At the GGA-PBE level, BaMn2HfO6 (space group R3) shows an average volume per atom of 12.8 A^3/atom.
At the GGA-PBEsol level, C3Si2 (space group R3m) (biaxially strained by +1.5% in the (0001) plane) shows an average volume per atom of 9.9 A^3/atom.